Computed values

At the ωB97M-V/C-PCM//B3LYP-D4 level, the HF-aided reaction of liquid water with SiH(SiH3)2-Cl (a cluster model of silicon after a halogen etch) that breaks the Si-Cl bond (3 extra explicit H2O, [etchant] = 1 M, associative pathway) (remark: this method missed its lab check; rough, as its top isn't a saddle) shows a free energy of activation ΔG_act (25 °C, max. rise from reactants or any prior minimum) of 42.1 kJ/mol and a decadic logarithm of the Eyring–Polanyi rate per bond in s⁻¹ at 25 °C with etchant at 1 mol dm⁻³ of 5.4.
At the r2SCAN+rVV10 level, polar orthorhombic (Pca21) HfO2 ((111) film at -3% biaxial strain) shows a crystal volume per cation-sublattice site of 31.93 Å3, a mean polar off-site displacement of the anion sublattice from fluorite of 0.304 Å and an in-plane film stress, averaged over the two in-plane directions (tensile > 0) of -14.4 GPa.
According to LAK ΔSCF on r2SCAN geometries, an O atom (neighbours In at 2.03 Å (which has 6 O), In at 2.08 Å (6 O), Zn at 2.11 Å (5 O), In at 2.27 Å (6 O)) in a-In–Ga–Zn–O with cation ratio In:Ga:Zn = 5:1:3 (defect-free, melt-quenched sample 2) (remark: not checked against measurements; a learned potential made the glass) has a ΔBE(O 1s) relative to the O mean in the defect-free film of 0.05 eV.
According to DFT-HSE06, a C-on-O substitution in β-Ga2O3 (charge +3, spin 1/2, on the O site with 3 Ga at a mean 1.91 Å, about C1 symmetry, nucleus: Ga with 5 O at 1.88 to 2.04 Å, 2.48 Å from the atom with the most spin) (remark: this charge is never the stable one) has an e²qQ/h for ⁶⁹Ga of 24.1 MHz, a quadrupole asymmetry parameter of 0.73, a Voronoi atomic spin population ρ of 0.028 electrons, a l = 0 projected spin population in the atom's PAW sphere of -0.002 electrons, a p-projected spin magnetization within the atom's PAW sphere of 0.004 electrons and a d-orbital spin population in the atom's PAW sphere of 0.009 electrons.